r2SCAN gives ScTa₄C₄ (No. 87) an average atomic basin volume of scandium from Bader analysis of 10.1 Å3, an average atomic basin volume of tantalum from Bader analysis of 13.4 Å3 and an average atomic basin volume of carbon from Bader analysis of 12.3 Å3.

r2SCAN predicts that CaAu₂Al₃ (No. 12) has an average atomic basin volume of calcium from Bader analysis of 14.8 Å3, an average atomic basin volume of gold from Bader analysis of 36.9 Å3 and an average atomic basin volume of aluminum from Bader analysis of 11.1 Å3.

r2SCAN gives Y2VCoSi2C (Cm) an average atomic basin volume of yttrium from Bader analysis of 14.8 Å3, an average atomic basin volume of vanadium from Bader analysis of 11.3 Å3, an average atomic basin volume of cobalt from Bader analysis of 14.4 Å3, an average atomic basin volume of silicon from Bader analysis of 21.4 Å3 and an average atomic basin volume of carbon from Bader analysis of 14.3 Å3.

r2SCAN gives ScFe6Si6 (P6/mmm) an average atomic basin volume of scandium from Bader analysis of 10.1 Å3, an average atomic basin volume of iron from Bader analysis of 11.1 Å3 and an average atomic basin volume of silicon from Bader analysis of 14.3 Å3.

r2SCAN predicts that CaPaAsO₂ (No. 107) has an average atomic basin volume of calcium from Bader analysis of 12.7 Å3, an average atomic basin volume of protactinium from Bader analysis of 17.8 Å3, an average atomic basin volume of arsenic from Bader analysis of 33.1 Å3 and an average atomic basin volume of oxygen from Bader analysis of 12.2 Å3.

r2SCAN gives Ca₃Ge (No. 11) an average atomic basin volume of calcium from Bader analysis of 26.0 Å3 and an average atomic basin volume of germanium from Bader analysis of 55.6 Å3.

r2SCAN gives SmPtGe₂ (No. 71) an average atomic basin volume of samarium from Bader analysis of 18.5 Å3, an average atomic basin volume of platinum from Bader analysis of 22.9 Å3 and an average atomic basin volume of germanium from Bader analysis of 18.9 Å3.

r2SCAN gives NbMnRuGe (No. 216) an average atomic basin volume of niobium from Bader analysis of 12.6 Å3, an average atomic basin volume of manganese from Bader analysis of 11.8 Å3, an average atomic basin volume of ruthenium from Bader analysis of 16.7 Å3 and an average atomic basin volume of germanium from Bader analysis of 14.2 Å3.

r2SCAN predicts that Ti3Mo2Ga (Cmmm) has an average atomic basin volume of titanium from Bader analysis of 10.7 Å3, an average atomic basin volume of molybdenum from Bader analysis of 21.1 Å3 and an average atomic basin volume of gallium from Bader analysis of 20.2 Å3.

r2SCAN predicts that Sc₂TaB₆ (No. 191) has an average atomic basin volume of scandium from Bader analysis of 8.9 Å3, an average atomic basin volume of tantalum from Bader analysis of 12.5 Å3 and an average atomic basin volume of boron from Bader analysis of 9.3 Å3.

r2SCAN gives Ba₃PdAl₁₀O₂₀ (No. 12) an average atomic basin volume of barium from Bader analysis of 23.7 Å3, an average atomic basin volume of palladium from Bader analysis of 10.6 Å3, an average atomic basin volume of aluminum from Bader analysis of 3.5 Å3 and an average atomic basin volume of oxygen from Bader analysis of 15.3 Å3.

r2SCAN predicts that V3Rh3Pd2 (Immm) has an average atomic basin volume of vanadium from Bader analysis of 9.9 Å3, an average atomic basin volume of rhodium from Bader analysis of 16.6 Å3 and an average atomic basin volume of palladium from Bader analysis of 15.6 Å3.

r2SCAN gives Ca₃InN (No. 221) an average atomic basin volume of calcium from Bader analysis of 15.0 Å3, an average atomic basin volume of indium from Bader analysis of 53.2 Å3 and an average atomic basin volume of nitrogen from Bader analysis of 21.2 Å3.

r2SCAN gives Hf₂Pt (No. 139) an average atomic basin volume of hafnium from Bader analysis of 16.2 Å3 and an average atomic basin volume of platinum from Bader analysis of 24.1 Å3.

r²SCAN+rVV10 gives TlIBr (No. 139) an average atomic basin volume of thallium from Bader analysis of 31.5 Å3, an average atomic basin volume of iodine from Bader analysis of 46.2 Å3 and an average atomic basin volume of bromine from Bader analysis of 33.8 Å3.

r2SCAN predicts that Ca₂Au₇Ge (No. 115) has an average atomic basin volume of calcium from Bader analysis of 13.9 Å3, an average atomic basin volume of gold from Bader analysis of 23.6 Å3 and an average atomic basin volume of germanium from Bader analysis of 17.7 Å3.

r²SCAN+U predicts that Sr₄CrTa₃O₁₂ (No. 229) has an average atomic basin volume of strontium from Bader analysis of 16.2 Å3, an average atomic basin volume of chromium from Bader analysis of 7.7 Å3, an average atomic basin volume of tantalum from Bader analysis of 9.3 Å3 and an average atomic basin volume of oxygen from Bader analysis of 12.9 Å3.

r2SCAN predicts that Na₅PuS₅ (No. 12) has an average atomic basin volume of sodium from Bader analysis of 9.8 Å3, an average atomic basin volume of plutonium from Bader analysis of 18.1 Å3 and an average atomic basin volume of sulfur from Bader analysis of 36.9 Å3.

r²SCAN+rVV10 predicts that C₁₆H₂₄Mn₃N₂₂O₁₀ (No. 2) has an average atomic basin volume of manganese from Bader analysis of 9.9 Å3, an average atomic basin volume of carbon from Bader analysis of 8.8 Å3, an average atomic basin volume of oxygen from Bader analysis of 16.7 Å3, an average atomic basin volume of nitrogen from Bader analysis of 13.5 Å3 and an average atomic basin volume of hydrogen from Bader analysis of 3.5 Å3.

r2SCAN predicts that Ba₂Ru₃O₁₀ (No. 12) has an average atomic basin volume of barium from Bader analysis of 21.9 Å3, an average atomic basin volume of ruthenium from Bader analysis of 9.7 Å3 and an average atomic basin volume of oxygen from Bader analysis of 12.2 Å3.

r²SCAN+rVV10 predicts that Cs₃WS₄ (No. 62) has an average atomic basin volume of cesium from Bader analysis of 38.2 Å3, an average atomic basin volume of tungsten from Bader analysis of 16.2 Å3 and an average atomic basin volume of sulfur from Bader analysis of 36.3 Å3.

r2SCAN gives Dy3Os (Pnma) an average atomic basin volume of dysprosium from Bader analysis of 22.8 Å3 and an average atomic basin volume of osmium from Bader analysis of 36.4 Å3.

r²SCAN+rVV10 predicts that PmPo (Fm-3m) has an average atomic basin volume of promethium from Bader analysis of 22.7 Å3 and an average atomic basin volume of polonium from Bader analysis of 43.9 Å3.

r2SCAN predicts that Ti₂W₅ (No. 166) has an average atomic basin volume of titanium from Bader analysis of 9.7 Å3 and an average atomic basin volume of tungsten from Bader analysis of 18.3 Å3.

r²SCAN+rVV10 gives SbI5F6 (P-1) an average atomic basin volume of antimony from Bader analysis of 8.2 Å3, an average atomic basin volume of iodine from Bader analysis of 40.0 Å3 and an average atomic basin volume of fluorine from Bader analysis of 16.7 Å3.

r2SCAN predicts that Ba₆Rh₅O₁₆ (No. 64) has an average atomic basin volume of barium from Bader analysis of 23.0 Å3, an average atomic basin volume of rhodium from Bader analysis of 10.5 Å3 and an average atomic basin volume of oxygen from Bader analysis of 12.9 Å3.

r2SCAN gives Zn₈Si (No. 139) an average atomic basin volume of zinc from Bader analysis of 14.0 Å3 and an average atomic basin volume of silicon from Bader analysis of 17.9 Å3.

r2SCAN gives Sc6GaTe3S2 (C2/m) an average atomic basin volume of scandium from Bader analysis of 11.9 Å3, an average atomic basin volume of gallium from Bader analysis of 30.8 Å3, an average atomic basin volume of tellurium from Bader analysis of 36.2 Å3 and an average atomic basin volume of sulfur from Bader analysis of 26.9 Å3.

r2SCAN predicts that CoPd₄Zn₅ (No. 123) has an average atomic basin volume of cobalt from Bader analysis of 12.5 Å3, an average atomic basin volume of palladium from Bader analysis of 16.6 Å3 and an average atomic basin volume of zinc from Bader analysis of 11.3 Å3.

r2SCAN gives Nb₃Ru₄Cu (No. 139) an average atomic basin volume of niobium from Bader analysis of 12.6 Å3, an average atomic basin volume of ruthenium from Bader analysis of 17.6 Å3 and an average atomic basin volume of copper from Bader analysis of 11.9 Å3.

r2SCAN gives La₄IrPd (No. 11) an average atomic basin volume of lanthanum from Bader analysis of 27.8 Å3, an average atomic basin volume of iridium from Bader analysis of 34.4 Å3 and an average atomic basin volume of palladium from Bader analysis of 33.4 Å3.

r2SCAN predicts that Ba₂LaSbO₆ (No. 148) has an average atomic basin volume of barium from Bader analysis of 23.8 Å3, an average atomic basin volume of lanthanum from Bader analysis of 17.5 Å3, an average atomic basin volume of antimony from Bader analysis of 8.9 Å3 and an average atomic basin volume of oxygen from Bader analysis of 14.6 Å3.